DFT results

## β-trisilicon tetranitride, interstitial O paired with Al replacing Si, charge 0, spin 1/2, about C1 symmetry, nucleus: Si with 4 N at 1.71 to 1.81 Å, 2.67 Å from the atom with the most spin
HSE06 results
remark: the isotropic part lacks core polarization
eigenvalue of A(²⁹Si) closest to zero: -18.2 MHz
intermediate-magnitude principal value of the ²⁹Si hyperfine tensor: -18.4 MHz
²⁹Si A-tensor eigenvalue of greatest magnitude: -26.5 MHz

## trimolybdenum silicide (Pm3̄n, no. 223), Al replacing Mo
LAK + defect scattering theory results
remark: not checked against measurements
residual resistivity per atomic percent in the dilute limit: 15.4 μΩ cm per at.%

## aqueous [In(C3H6NO3)(H2O)4]²⁺, octahedral, singlet, ligand bound by 1 amine N and 1 carboxyl O, protonated at alcohol O; ligand, in any protonation state: L-serinate
B3LYP-D4/C-PCM with 12 explicit outer waters results
average bond distance between In and the carboxyl O of the ligand: 2.195 Å
average distance from indium to the coordinated amino nitrogen: 2.270 Å
average In–OH₂ bond length: 2.192 Å
number of solute–outer water hydrogen bonds with the solute as donor: 8
count of accepted hydrogen bonds from outer-sphere water: 2

## the gas-phase dissociative ionization e⁻ + ScO(OH) → Sc(OH) + O⁺ + 2 e⁻
ωB97M-V//ωB97X-D3(BJ) results
remark: not checked against measurements; spin-contaminated
0 K thermochemical threshold energy: 20.32 eV